PBEsol+DMFT run on ZrNi2P2 in I4/mmm finished: largest persistent d-electron local moment in the paramagnet = 0.031 Bohr magnetons, largest instantaneous d-electron local moment = 0.951 Bohr magnetons
PBEsol+DMFT run on ε-Al8Fe5 finished: largest persistent d-electron local moment in the paramagnet = 1.294 Bohr magnetons, largest instantaneous d-electron local moment = 2.047 Bohr magnetons